Calculated properties

Compound & Space group & Method & Room-temperature resistivity [μΩ·cm] \\
\hline
hexagonal ZrP & - & DFT-PBEsol & 24.3 \\
Nb2MoZn & P4/mmm & DFT-r2SCAN & 18.1 \\